When an ordered monolayer of the sulfonic acid C8H18O3S (R-SO3H → RSO3* + H*, R = octyl, H* on a surface anion) on bare monoclinic HfO2(001) (2.53 molecules per nm², 2 per cell) is calculated with r2SCAN+rVV10 on rev-vdW-DF2 geometries (remark: this kind of calculation missed its lab check; such changes were mostly too negative; includes a rearrangement of the surface), the vacuum level shift ΔE_vac on coating, excluding band bending is -1.29 eV.
When an ordered monolayer of the carboxylic acid C7H6O2 (R-COOH → RCOO* + H*, R = phenyl, H* on a surface anion) on clean (-111) surface of monoclinic ZrO2 (surface density 2.25 molecules per nm², 1 in each cell) is calculated with rev-vdW-DF2 (remark: this kind of calculation missed its lab check; such changes were mostly too negative), the vacuum level shift ΔE_vac on coating, excluding band bending is -0.93 eV.
We ran optB88-vdW on rev-vdW-DF2 geometries on an ordered monolayer of the phosphonic acid C2H7O3P (R-PO(OH)2 → RPO3H* + ½ H2, R = ethyl) on bare Cu(111) (5.21 molecules per nm², 2 per cell) (remark: this kind of calculation missed its lab check; such changes were mostly too negative; noisy by about 0.05 eV) and found that its work function shift ΔΦ on coating is -1.18 eV.
When an ordered monolayer of the sulfonic acid C8H18O3S (R-SO3H → RSO3* + H*, R = octyl, H* on a surface anion) on bare anatase TiO2(101) (5.17 molecules per nm², 2 per cell) is calculated with r2SCAN+rVV10 on rev-vdW-DF2 geometries (remark: this kind of calculation missed its lab check; such changes were mostly too negative), the vacuum level shift ΔE_vac on coating, excluding band bending is -0.81 eV.
We ran optB88-vdW on rev-vdW-DF2 geometries on an ordered monolayer of the phosphonic acid C4H11O3P (R-PO(OH)2 → RPO3H* + ½ H2, R = butyl) on clean TiN(100) (surface density 3.74 molecules per nm², 1 in each cell) (remark: this kind of calculation missed its lab check; such changes were mostly too negative; noisy by about 0.05 eV) and found that its work function shift ΔΦ on coating is 0.45 eV.
We ran r2SCAN+rVV10 on rev-vdW-DF2 geometries on an ordered monolayer of the carboxylic acid C9H18O2 (R-COOH → RCOO* + H*, R = octyl, H* on a surface anion) on bare (0001)-oriented α-Al2O3 substrate (surface density 3.41 molecules per nm², 2 in each cell) (remark: this kind of calculation missed its lab check; such changes were mostly too negative) and found that its vacuum level shift ΔE_vac on coating, excluding band bending is -0.75 eV.
We ran r2SCAN+rVV10 on rev-vdW-DF2 geometries on an ordered monolayer of the thiol C11H24OS (R-SH → RS* + ½ H2, R = 11-hydroxyundecyl) on adsorbate-free Co(0001) surface (surface density 5.44 molecules per nm², 2 in each cell) (remark: this kind of calculation missed its lab check; such changes were mostly too negative) and found that its work function shift ΔΦ on coating is -2.02 eV.
We ran rev-vdW-DF2 on an ordered monolayer of the alcohol C10H5F17O (R-OH → RO* + H*, R = 1H,1H,2H,2H-perfluorodecyl, H* on a surface anion) on clean (001) surface of monoclinic WO3 (surface density 1.84 molecules per nm², 1 in each cell) (remark: this kind of calculation missed its lab check; such changes were mostly too negative; protons moved, so the layer isn't quite the equation's product) and found that its vacuum level shift ΔE_vac on coating, excluding band bending is -0.43 eV.
When an ordered monolayer of the amine C10H6F17N (R-NH2 → RNH2*, R = 1H,1H,2H,2H-perfluorodecyl) on adsorbate-free Mo(110) surface (surface density 2.86 molecules per nm², 1 in each cell) is calculated with rev-vdW-DF2 (remark: this kind of calculation missed its lab check; such changes were mostly too negative), the work function shift ΔΦ on coating is -1.17 eV.
When an ordered monolayer of the thiol C10H5F17S (R-SH → RS* + H*, R = 1H,1H,2H,2H-perfluorodecyl, H* on a surface anion) on bare Cu2O(111) (3.23 molecules per nm², 1 per cell) is calculated with r2SCAN+rVV10 on rev-vdW-DF2 geometries (remark: this kind of calculation missed its lab check; such changes were mostly too negative; a non-stoichiometric surface may be more stable; includes a rearrangement of the surface), the vacuum level shift ΔE_vac on coating, excluding band bending is -0.53 eV.
When an ordered monolayer of the thiol C12H10S (R-SH → RS* + ½ H2, R = biphenyl-4-yl) on adsorbate-free W(110) surface (surface density 3.54 molecules per nm², 1 in each cell) is calculated with BEEF-vdW on rev-vdW-DF2 geometries (remark: this kind of calculation missed its lab check; such changes were mostly too negative), the work function shift ΔΦ on coating is -1.38 eV.
When an ordered monolayer of the thiol C6H6S (R-SH → RS* + ½ H2, R = phenyl) on adsorbate-free Ag(111) surface (surface density 4.63 molecules per nm², 2 in each cell) is calculated with BEEF-vdW on rev-vdW-DF2 geometries (remark: this kind of calculation missed its lab check; without the metal adatoms that real thiolates bind; such changes were mostly too negative), the work function shift ΔΦ on coating is -0.59 eV.
We ran rev-vdW-DF2 on an ordered monolayer of the thiol C18H38S (R-SH → RS* + H*, R = octadecyl, H* on a surface anion) on clean GaN(10-10) (surface density 3.04 molecules per nm², 1 in each cell) (remark: this kind of calculation missed its lab check; such changes were mostly too negative) and found that its vacuum level shift ΔE_vac on coating, excluding band bending is -0.22 eV.
When an ordered monolayer of the alkene C14H28 (Si-H* + R-CH=CH2 → Si-CH2CH2R*, R = dodecyl) on H–Si(111) (one H on each surface Si) (surface density 5.21 molecules per nm², 2 in each cell) is calculated with BEEF-vdW on rev-vdW-DF2 geometries (remark: this kind of calculation missed its lab check; such changes were mostly too negative), the vacuum level shift ΔE_vac on coating, excluding band bending is -0.93 eV.
When an ordered monolayer of the phosphonic acid C8H19O3P (R-PO(OH)2 → RPO3* + H2, R = octyl) on adsorbate-free Ru(0001) surface (surface density 4.54 molecules per nm², 2 in each cell) is calculated with optB88-vdW on rev-vdW-DF2 geometries (remark: this kind of calculation missed its lab check; such changes were mostly too negative; noisy by about 0.05 eV), the work function shift ΔΦ on coating is -1.14 eV.
When an ordered monolayer of the phosphonic acid C10H6F17O3P (R-PO(OH)2 → RPO3H* + ½ H2, R = 1H,1H,2H,2H-perfluorodecyl) on adsorbate-free Ta(110) surface (surface density 2.61 molecules per nm², 1 in each cell) is calculated with r2SCAN+rVV10 on rev-vdW-DF2 geometries (remark: this kind of calculation missed its lab check; such changes were mostly too negative), the work function shift ΔΦ on coating is -1.14 eV.
We ran optB88-vdW on rev-vdW-DF2 geometries on an ordered monolayer of the phosphonic acid C10H6F17O3P (R-PO(OH)2 → RPO3H* + ½ H2, R = 1H,1H,2H,2H-perfluorodecyl) on adsorbate-free Au(111) surface (surface density 2.75 molecules per nm², 1 in each cell) (remark: this kind of calculation missed its lab check; such changes were mostly too negative; noisy by about 0.05 eV; without the herringbone reconstruction) and found that its work function shift ΔΦ on coating is 0.85 eV.